Calculated properties

At the PBEsol level, a (100) slab of Fe₄Co in C2/m, No. 12 (11.4-Å-thick slab) shows a spin polarisation near the Fermi level of -18.42 % and a largest spin moment on one atom of 2.777 μB.
At the r2SCAN level, a neutral phosphorus vacancy (V_P) in LiFeP in P4/nmm, No. 129 (supercell size: 24 atoms) (remark: doubtful) shows a spin polarisation near the Fermi level of -1.23 %, a net spin moment of the cell of 4.579 μB and a largest spin moment on one atom of 2.297 μB.
According to PBE+D3(BJ), Ti₂Cl₃I₃ in Pm, No. 6 (remark: doubtful) has a spin polarisation near the Fermi level of 20.88 %.
At the PBEsol level, a (001) slab of Ni₂Cu₃ in Immm, No. 71 (12.7-Å-thick slab) (remark: doubtful) shows a spin polarisation near the Fermi level of -52.83 %.
At the PBEsol level, a (110) slab of Fe₃Ni₂ in C2/m, No. 12 (3.8-Å-thick slab) (remark: doubtful) shows a spin polarisation near the Fermi level of -65.95 %.
At the PBEsol level, the (110) surface of L10 NiFe in P4/mmm (5.2 Å film) (remark: doubtful) shows a spin polarisation near the Fermi level of -58.91 %.
At the LDA level, Au substituting for Cu in L11 NiCu in R-3m (25% Au) (remark: doubtful) shows a spin polarisation near the Fermi level of -10.86 % and a net spin moment of the cell of 0.470 μB.
At the rVV10 level, WCoIr in Imma (remark: doubtful: the result may owe much to the strain of another method's geometry) shows a spin polarisation near the Fermi level of -22.71 % and a largest spin moment on one atom of 0.791 μB.
According to LDA, the (111) surface of Fe in Im-3m (12.7 Å film) has a spin polarisation near the Fermi level of 26.67 % and a largest spin moment on one atom of 2.371 μB.
At the PBEsol level, a (112̄0) slab of NiAg in P6̄m2, No. 187 (8.1-Å-thick slab) shows a spin polarisation near the Fermi level of -60.52 % and a largest spin moment on one atom of 0.465 μB.
At the r2SCAN level, PtNiCu2 in Cm (remark: doubtful) shows a spin polarisation near the Fermi level of -50.62 %.
At the LAK level, double perovskite Ba2MnMoO6 in Fm-3m (remark: doubtful: the average over energy may be far from the value at the Fermi level itself, and can even change the other way) shows a spin polarisation near the Fermi level of 31.40 %.
According to r2SCAN, a (110) slab of MnPd₂Li in Fm3̄m, No. 225 (4.3-Å-thick slab) has a spin polarisation near the Fermi level of -7.55 % and a largest spin moment on one atom of 4.163 μB.
At the PBEsol level, MnPtSb in F4̄3m, No. 216 (remark: doubtful: the average over energy may be far from the value at the Fermi level itself, and can even change the other way) shows a spin polarisation near the Fermi level of 74.74 %.
According to PBEsol, a (101) slab of BaMn₂Sb₂ in I4/mmm, No. 139 (4.2-Å-thick slab) (remark: not the ground state) has a spin polarisation near the Fermi level of -30.15 % and a largest spin moment on one atom of 3.257 μB.
At the PBEsol level, a (100) slab of CoFe in Cmmm, No. 65 (8.3-Å-thick slab) shows a spin polarisation near the Fermi level of -70.31 % and a largest spin moment on one atom of 2.861 μB.